According to rev-vdW-DF2//r2SCAN+rVV10, bis(ethylcyclopentadienyl)ruthenium adsorbed on a full inhibitor layer of benzaldehyde (bound by benzaldehyde → benzaldehyde*; 2.2 per nm²), less one molecule per cell, on TiN (100), bare (1.78 nm² cell) (remark: not checked against measurements) has a molecular adsorption energy (negative if bound) of -1.36 eV.
At the r2SCAN+rVV10 level, tetrakis(dimethylamido)hafnium adsorbed on a-HfO2 with 6.7 F/nm² (1.19 nm² cell) (remark: not checked against measurements; one patch of a glass that a learned potential made; the slab has a lower form) shows a molecular adsorption energy (negative if bound) of -2.92 eV.
According to r2SCAN+rVV10, bis(cyclopentadienyl)nickel adsorbed on a-SiO2 with a surface OH coverage of 4.1 per nm² (1.45 nm² cell) (remark: not checked against measurements; one patch of a glass that a learned potential made; the slab has a lower form) has a molecular adsorption energy (negative if bound) of -0.85 eV.
According to optB88-vdW//r2SCAN+rVV10, MoCl5 adsorbed on a full inhibitor layer of benzoic acid (bound by PhCOOH → C7H5O2* + ½ H2; 2.0 per nm²) on bare tungsten(110) (1.48 nm² cell) (remark: not checked against measurements; the inhibitors move aside, over an unknown barrier) has a molecular adsorption energy (negative if bound) of -1.63 eV.